Task: estimate the HSE result for AuKCsH₃ (P6₃/mmc).
Answer: calculated E_g 3.2 eV

Task: estimate the r2SCAN+rVV10 result for Y₂AsTe (P6₃/mmc).
Answer: density of states at the Fermi level with spin-orbit coupling 0.44 per eV per atom

Task: estimate the r²SCAN result for CsAuHg (Pmma).
Answer: shortest Au–Au distance 2.69 Å, minimum gold–mercury bond distance d_min 3.00 Å and minimum cesium–gold bond distance d_min 3.61 Å

Q: What does r2SCAN+rVV10 give for AlAgBr₃Cl (P1)?
A: The E above hull is 12 meV atom⁻¹, the cohesive energy E_c is 3.21 eV atom⁻¹ and the mass per unit volume is 3.80 g/cm3.

Task: estimate the r²SCAN result for GdInO₃ (gadolinium indate) (Pnma).
Answer: elastic constant C44 55.3 GPa, elastic constant C55 63.3 GPa and elastic constant C66 80.7 GPa

Task: estimate the r2SCAN+rVV10 result for GaSrAs (Pnma).
Answer: principal EFG component V_zz at the Sr site 4.15 ×10²¹ V/m², electric field gradient asymmetry η at the strontium nucleus 0.02, unsigned quadrupole coupling constant (QCC) of Sr 30.6 MHz, highest NQR transition frequency for Sr 5.10 MHz, principal EFG component V_zz at the Ga site 6.47 ×10²¹ V/m² and electric field gradient asymmetry η at the gallium nucleus 0.42

Task: estimate the r²SCAN result for Zr₂AgK₃Se₆ (C2/m).
Answer: E_g (r2SCAN, no SOC) 1.46 eV

Task: estimate the r2SCAN+rVV10 result for PdKPSe₄ (I4/mcm).
Answer: normalized first moment of the occupied Se 4p projected density of states about the VBM -2.64 eV

Q: What does r2SCAN+rVV10 give for Sn₂AuAs₃ (Cc)?
A: The N_5d(E_F) of Au in states/(eV·Au atom) is 0.050, the N_5s(E_F) of Sn in states/(eV·Sn atom) is 0.022, the N_5p(E_F) of Sn in states/(eV·Sn atom) is 0.026, the N_4s(E_F) of As in states/(eV·As atom) is 0.010 and the N_4p(E_F) of As in states/(eV·As atom) is 0.081.

Task: estimate the r²SCAN result for Pr2Pd2Pb (P4/mbm).
Answer: CIELAB lightness 74, CIELAB red-green coordinate a* 3, colour coordinate b* -7 and C* (CIELAB color) 7

Task: estimate the r²SCAN result for AgLaSbO (P4/nmm).
Answer: volume per atom 22 Å^3/atom

Task: estimate the r2SCAN+U result for Mn₄NiO₈ (C2/m).
Answer: bulk modulus K 99 GPa

Q: What does r2SCAN+rVV10 give for Np₃InRb₃S₈ (R-3m)?
A: The principal EFG component V_zz at the Rb site is -6.32 ×10²¹ V/m², the electric field gradient asymmetry η at the rubidium nucleus is 0.51, the unsigned quadrupole coupling constant (QCC) of Rb is 20.4 MHz, the highest NQR transition frequency for Rb is 10.6 MHz, the principal EFG component V_zz at the In site is 0.18 ×10²¹ V/m² and the electric field gradient asymmetry η at the indium nucleus is 0.00.

Task: estimate the r²SCAN result for Rh₂MnZr (Fm-3m).
Answer: ε″ (interband, 0.5 eV) 51, ε″ (interband, 0.75 eV) 43, ε″ (interband, 1 eV) 36, ε″ (interband, 1.25 eV) 35, ε″ (interband, 1.5 eV) 23 and ε″ (interband, 2 eV) 17

Task: estimate the HSE result for Hf₂SrBaO₆ (I-42m).
Answer: calculated smallest direct gap 5.50 eV, calculated energy gap including spin-orbit interaction 5.43 eV and calculated minimum direct band gap with spin-orbit coupling 5.43 eV

Q: What does r²SCAN give for IrTi₃Zr₂ (P6₃/mmc)?
A: The ħω_p (intraband, unscreened) is 2.43 eV, the energy of the lowest-lying plasmon is 17.52 eV, the negative of the ratio of the real to the imaginary part of the permittivity at 633 nm is 0.39, the total solar absorptance of an opaque surface is 38 %, the luminous transmittance of a 10 nm thick film is 25 % and the spectral width of the hyperbolic regime is 0.00 eV.

Q: What does r²SCAN give for WNb₆Ta₅ (Immm)?
A: The density of states at the Fermi level is 1.20 per eV per atom.

Task: estimate the r²SCAN result for Al₂Au₂PdNiTi₂ (P-4m2).
Answer: N_3d(E_F) of Ti in states/(eV·Ti atom) 1.22, N_3d(E_F) of Ni in states/(eV·Ni atom) 0.60, N_4d(E_F) of Pd in states/(eV·Pd atom) 0.27, N_5d(E_F) of Au in states/(eV·Au atom) 0.15 and N_3p(E_F) of Al in states/(eV·Al atom) 0.30

Q: What does r²SCAN give for ZnPdHf₄ (Cmmm)?
A: The heat of formation is -0.4 eV atom⁻¹.

Q: What does r²SCAN give for Zn₅IrMg₆ (P2/m)?
A: The volume per atom is 17 Å^3/atom.

Q: What does r²SCAN give for PrAsS (Pnma)?
A: The density of states at the Fermi level is 0.004 per eV per atom.

Task: estimate the r2SCAN+rVV10 result for CuAgYTe₃ (P2₁/m).
Answer: ε″ (interband, 3 eV) 9.3 and ε″ (interband, 5 eV) 8.3

Task: estimate the r²SCAN result for Ba3In4Sn2 (C2/m).
Answer: bulk modulus K 33 GPa

Task: estimate the r2SCAN+rVV10 result for Rb2LaScS4 (P2/m).
Answer: volume per atom 27 Å^3/atom